Computed values

am-InGaZnO₄, O atom (bonded to 1 Ga and 3 Zn; 2.98 Å from the defect) at an O vacancy holding two H (charge 0; as two H on metals; the missing O was bonded to 3 In and 1 Zn; nearest metals Zn at 1.9 Å, In at 2.2 Å, In at 2.2 Å, In at 2.3 Å and Zn at 3.0 Å) / r2SCAN (remark: not checked against measurements; a learned potential made the glass; with the core hole its sign may differ) / O 1s XPS binding energy shift (initial-state approximation) referenced to the mean of all O sites in the defect-free film: 0.87 eV / initial-state contribution to the O 1s binding energy shift, referenced to the same atom with no defect present: 0.09 eV